* LuY7O12 (space group I212121): DFT-r2SCAN mean Bader basin volume (Lu) 12.5 Å³, mean Bader basin volume (Y) 12.9 Å³, mean Bader basin volume (O) 16.1 Å³
* YSc₂N₃ (space group Immm): r2SCAN shifted to the HSE06 gap refractive index at 589 nm (along a) 3.25, refractive index at 589 nm (along b) 3.44, refractive index at 589 nm (along c) 3.31
* filled skutterudite YOs₄P₁₂: DFT-r2SCAN field gradient Vzz (Y) 0.00 ×10²¹ V/m², field gradient Vzz (P) -5.69 ×10²¹ V/m², field gradient's asymmetry (P) 0.60
* RaIrF₆ (space group R-3): DFT-r2SCAN nearest neighbours (Ir–F) 1.95 Å, nearest neighbours (Ra–F) 2.87 Å